Formula  Case  Theory  Remark  Result
glassy GeO₂  one NH3 molecule  r2SCAN+rVV10  not checked against measurements; a learned potential made the glass; in some cells a lower path may be missing, or one of the path's saddles is unconfirmed, so the barrier may be too low  activation energy for permeation, from the gas phase to the top of the easiest path through the glass (median of 5 cells) 0.09 eV; gas permeation activation barrier with zero-point vibrational energy (free gas to the highest point on the easiest path through the amorphous matrix, median for 5 cells) 0.21 eV; activation energy for diffusion, from the most stable site to the top of the easiest path through the glass (median of 5 cells) 1.37 eV; median ZPE-corrected diffusion barrier over 5 cells, from the most stable site to the highest point of the easiest path through the amorphous network 1.36 eV
organosilica glass (SiCOH) with equimolar CH3 and Si (model composition Si₂₂C₂₂O₃₃H₆₆)  one Cl2 molecule, at one cell's bottleneck, centred 1.09 Å from the nearest atom of the undisturbed glass, closest contact Cl to H 2.66 Å  r2SCAN on r2SCAN+rVV10 geometries  not checked against measurements; the glass is a bond-switching model; for the intact gas, which may also react with the glass; a lower path may be missing  permeation activation energy E_P (maximum along the most favorable pathway through the glass, measured from the free gas) 1.43 eV; energy barrier for diffusion along the easiest path through the glass (highest point minus lowest-energy site) 1.41 eV